- Sc2NiZn (P4/mmm): r2SCAN meta-GGA colour CIELAB (L*) 67, colour CIELAB (a*) -1, colour CIELAB (b*) -5, colour CIELAB (C*) 5
- Ba3ScTi2O9 (P-3m1): r2SCAN meta-GGA colour CIELAB (L*) 44, colour CIELAB (a*) 0.00, colour CIELAB (b*) -4, colour CIELAB (C*) 4
- SrRhSi (P4/nmm): r²SCAN+rVV10 colour CIELAB (L*) 72, colour CIELAB (a*) 5, colour CIELAB (b*) 14, colour CIELAB (C*) 15
- Ca3Pd6Bi5 (Immm): r2SCAN meta-GGA colour CIELAB (L*) 73, colour CIELAB (a*) 6, colour CIELAB (b*) 1, colour CIELAB (C*) 7
- LaCoNiGe2 (I-4m2): r2SCAN meta-GGA colour CIELAB (L*) 70, colour CIELAB (a*) 1, colour CIELAB (b*) 1, colour CIELAB (C*) 1
- Ag5Al (Cm): r2SCAN meta-GGA colour CIELAB (L*) 93, colour CIELAB (a*) -2, colour CIELAB (b*) 8, colour CIELAB (C*) 8
- Ba2Pt3AgZn4 (P-4m2): r2SCAN meta-GGA colour CIELAB (L*) 78, colour CIELAB (a*) 3, colour CIELAB (b*) 4, colour CIELAB (C*) 4
- RhPtIn2 (P4/mmm): r2SCAN meta-GGA colour CIELAB (L*) 72, colour CIELAB (a*) 0.00, colour CIELAB (b*) -5, colour CIELAB (C*) 5
- Y4Ni3Pt (Pmm2): r2SCAN meta-GGA colour CIELAB (L*) 80, colour CIELAB (a*) -1, colour CIELAB (b*) 3, colour CIELAB (C*) 3
- LaCu2Sn2 (P4/nmm): r2SCAN meta-GGA colour CIELAB (L*) 77, colour CIELAB (a*) 0.00, colour CIELAB (b*) 1, colour CIELAB (C*) 1
- La2Ni2Ge3 (Cmcm): r2SCAN meta-GGA colour CIELAB (L*) 75, colour CIELAB (a*) 1, colour CIELAB (b*) 1, colour CIELAB (C*) 2
- Ba2Ni2Sn2N (C2/m): r2SCAN meta-GGA colour CIELAB (L*) 72, colour CIELAB (a*) 1, colour CIELAB (b*) 3, colour CIELAB (C*) 4